Calculations on Ti₈ZnPt₃ [C2/m] with PBEsol yield a density of states within about 0.4 eV of the Fermi level of 0.772 states/eV per atom, a shear modulus (Hill average) of 72.93 GPa, a Young's modulus (Hill average) of 190.4 GPa, a highest zone-centre vibration of the computed cell of 328.5 cm⁻¹, an energy of mixing from Ti2Pt and Ti2Zn in the I4/mmm structure of 0.471 meV/atom and a Poisson's ratio (Hill average) of 0.306.
Calculations on Ga₂Al₅As₅Bi₂ [R3m] with vdW-DF-cx yield a density of states within about 0.4 eV of the Fermi level of 0.088 states/eV per atom.
With HISS, we obtain for hP12-WB₂ [P6₃/mmc] a density of states within about 0.4 eV of the Fermi level of 0.213 states/eV per atom.
Calculations on pyrite-type SiP₂ with PBEsol yield a density of states within about 0.4 eV of the Fermi level of 0.129 states/eV per atom.
With PBEsol, we obtain for MgScCu3Ag [R3m] a density of states within about 0.4 eV of the Fermi level of 0.522 states/eV per atom, a shear modulus (Hill average) of 50.38 GPa, a Young's modulus (Hill average) of 131.1 GPa, a highest zone-centre vibration of the computed cell of 297.8 cm⁻¹, an energy of mixing from MgScCu4 and MgScAg4 in the F-43m structure of 25.57 meV/atom and a Poisson's ratio (Hill average) of 0.301.
With HSEsol, we obtain for MoW5Pt2 [C2/m] a density of states within about 0.4 eV of the Fermi level of 0.573 states/eV per atom and an energy of mixing from Mo3Pt and W3Pt in the P2/m structure of 1.025 meV/atom.
With LDA, we obtain for AuAgSn [Imm2] a density of states within about 0.4 eV of the Fermi level of 0.331 states/eV per atom.
Calculations on SrTaP₂O₈ [C2/m] (at the lattice parameters of SrVP₂O₈) with r2SCAN yield a density of states within about 0.4 eV of the Fermi level of 0.329 states/eV per atom.
Calculations on SrPd₄Ag [F4̄3m] with r2SCAN yield a density of states within about 0.4 eV of the Fermi level of 0.590 states/eV per atom.
With HSE06, we obtain for PtSn [P2₁3] (at the lattice parameters of RhSn) a density of states within about 0.4 eV of the Fermi level of 0.291 states/eV per atom.
Calculations on Ta₂MnFeRu₄ [I4/mmm] with GAM yield a density of states within about 0.4 eV of the Fermi level of 0.573 states/eV per atom, a spin polarisation near the Fermi level of 28.69 % and a largest spin moment on one atom of 3.714 μB.
Calculations on ZrTa2Rh9 [P-3m1] (+2% uniaxial strain along [11-20]) with optB86b-vdW yield a density of states within about 0.4 eV of the Fermi level of 0.722 states/eV per atom.
With HISS, we obtain for ZrZnIn [P6₃/mmc] a density of states within about 0.4 eV of the Fermi level of 0.271 states/eV per atom.
With PBEsol, we obtain for TiAlRu₂ [C2/m] a density of states within about 0.4 eV of the Fermi level of 0.624 states/eV per atom and a highest zone-centre vibration of the computed cell of 350.2 cm⁻¹.
Calculations on NiCoS₂ [P4̄m2] (+1.5% axial strain in the [100] direction) with rVV10 yield a density of states within about 0.4 eV of the Fermi level of 1.012 states/eV per atom, a highest zone-centre vibration of the computed cell of 318.6 cm⁻¹, a largest spin moment on one atom of 1.297 μB, an energy relative to the unstrained cell of 1.284 meV/atom and a uniaxial stress, positive in tension of 1.403 GPa.
Calculations on Y₅AlSb₆ [R3] with LDA yield a density of states within about 0.4 eV of the Fermi level of 0.225 states/eV per atom.
Calculations on ordered Hf₂Ge₀.₅Si₀.₅ [I422] with BLYP yield a density of states within about 0.4 eV of the Fermi level of 0.493 states/eV per atom.
With v2-sregTM, we obtain for WGe5C6 [C222] (at 12 GPa) a density of states within about 0.4 eV of the Fermi level of 0.332 states/eV per atom.
With optB86b-vdW, we obtain for NbTiS₄ [P1̄] a density of states within about 0.4 eV of the Fermi level of 0.485 states/eV per atom.
Calculations on BiGaAlAs₃ [C222₁] with r2SCAN yield a density of states within about 0.4 eV of the Fermi level of 0.158 states/eV per atom.
With r2SCAN+rVV10, we obtain for Y₈Ru₂CoNi [P422] a density of states within about 0.4 eV of the Fermi level of 0.999 states/eV per atom and an energy of mixing from Y4RuCo and Y4RuNi in the I422 structure of -1.233 meV/atom.
With r2SCAN, we obtain for As₃P [P3̄m1] a density of states within about 0.4 eV of the Fermi level of 0.127 states/eV per atom.
With optB88-vdW, we obtain for La2NiPtSi2 [Pc] a density of states within about 0.4 eV of the Fermi level of 0.729 states/eV per atom.
Calculations on Y₂ZrTaAs₂ [Immm] with PBEsol yield a density of states within about 0.4 eV of the Fermi level of 0.737 states/eV per atom, a highest zone-centre vibration of the computed cell of 243.9 cm⁻¹ and an energy of mixing from YZrAs and YTaAs in the I4/mmm structure of 16.29 meV/atom.